| Formula | System | Theory | Remark | d(C_ads–Ir_surf), shortest [Å] | Maximum C-H bond length within the adsorbate [Å] | C–C bond distance in the adsorbate [Å] |
|---|---|---|---|---|---|---|
| C2H5 adsorbed on Ir(111) precovered with 1.9 (Cp) per nm² | 1.61 nm² cell | rev-vdW-DF2 | the layer has a lower arrangement that the search missed | 2.13 | 1.11 | 1.52 |